DFT results

Compound	Space group	Case	Method	Remark	Result	lab value
Ni2InSb	Pmn21	-	AM05	-	DOS near E_F (about ±0.2 eV) 0.431 states/eV per atom	-
Pt2Cu3 (10-11) surface	R-3m	9.2 Å thick layer	GGA-PBE	-	DOS near E_F (about ±0.2 eV) 0.681 states/eV per atom	-
Pd	Fd-3m	(001) surface, 4.8 Å film	r2SCAN meta-GGA	-	DOS near E_F (about ±0.2 eV) 1.764 states/eV per atom	-
CoFe (11-20) surface	R-3m	7.6 Å thick layer	DFT-LDA	-	DOS near E_F (about ±0.2 eV) 1.288 states/eV per atom; spin polarization around the Fermi energy -59.17 %; largest local spin magnetic moment μ_spin 2.801 μ_B	-
TiWMoNi (110) surface	F-43m	4.4 Å thick layer	GGA-PBE	-	DOS near E_F (about ±0.2 eV) 1.123 states/eV per atom	-
ZrWTe8 (110) surface	P422	13.7 Å thick layer	GGA-PBE	-	DOS near E_F (about ±0.2 eV) 0.360 states/eV per atom	-
manganese diboride (MnB2)	P6/mmm	-	GGA-PBE	not the ground state	DOS near E_F (about ±0.2 eV) 0.317 states/eV per atom; mean carrier speed at the Fermi energy 4.899 10⁵ m/s; spin polarization around the Fermi energy 0.68 %; largest local spin magnetic moment μ_spin 1.784 μ_B	ordered moment 2.6 μB (for Mn, 77 K)
TiAl	C2/m	(010) surface, 13.2 Å film	GGA-PBE	-	DOS near E_F (about ±0.2 eV) 0.740 states/eV per atom	-
Fe2Co	-	(010) film, about 8 Å thick ({110} on the underlying cubic axes), with Cu for the outermost Fe	r2SCAN meta-GGA	-	DOS near E_F (about ±0.2 eV) 0.604 states/eV per atom; spin polarization around the Fermi energy -55.79 %; largest local spin magnetic moment μ_spin 2.813 μ_B	-
dipalladium silicide (Pd2Si)	P-62m	(10-10) facet, 16.8 Å thick layer	r2SCAN meta-GGA	-	DOS near E_F (about ±0.2 eV) 0.211 states/eV per atom	-
HfW (110) surface	Pm-3m	14.0 Å thick layer	GGA-PBE	-	DOS near E_F (about ±0.2 eV) 1.424 states/eV per atom	-
zinc-blende tantalum(IV) carbide (110) surface	-	10.1 Å thick layer	DFT-LDA	-	DOS near E_F (about ±0.2 eV) 0.434 states/eV per atom	-
aluminium (Al)	Fm-3m	(111) facet, 11.5 Å thick layer	RPBE+D3	-	DOS near E_F (about ±0.2 eV) 0.432 states/eV per atom	-
MoPAs (110) surface	Cmc2_1	12.4 Å thick layer	GGA-PBE	-	DOS near E_F (about ±0.2 eV) 0.511 states/eV per atom	-
HfNb3S8	P-3m1	sheet, 1 layer	GGA-PBE	-	DOS near E_F (about ±0.2 eV) 0.419 states/eV per atom	-
CuSnO2	P4mm	sheet, 3 layers	LDA+U	doubtful	DOS near E_F (about ±0.2 eV) 0.314 states/eV per atom	-
W3Mo2	C2/m	(100) surface, 12.8 Å film	revPBE	-	DOS near E_F (about ±0.2 eV) 0.729 states/eV per atom	-
NbW2S6	Cm	ultrathin sheet, 1 monolayer	DFT-LDA	-	DOS near E_F (about ±0.2 eV) 0.388 states/eV per atom	-
Zr3C2N (10-10) surface	P6_322	4.9 Å thick layer	GGA-PBEsol	-	DOS near E_F (about ±0.2 eV) 0.589 states/eV per atom	-
AuInSn2	-	(110) thin film, slab thickness of about 7 Å, indexed in the ordered cell, In atoms nearest the surface replaced with Cu	GGA-PBE	doubtful	DOS near E_F (about ±0.2 eV) 0.558 states/eV per atom	-
In2GaTe3	Immm	-	PW91	-	DOS near E_F (about ±0.2 eV) 0.443 states/eV per atom	-
lutetium monotelluride (LuTe)	P6_3/mmc	(10-10) facet, 10.4 Å thick layer	GGA-PBE	-	DOS near E_F (about ±0.2 eV) 0.550 states/eV per atom	-
Hf2ZrCN2	P-3m1	(10-10) surface, 8.4 Å film	GGA-PBE	-	DOS near E_F (about ±0.2 eV) 0.328 states/eV per atom	-
Ti2CuAl	Pmmm	(110) surface, 4.7 Å film	GGA-PBEsol	-	DOS near E_F (about ±0.2 eV) 1.384 states/eV per atom	-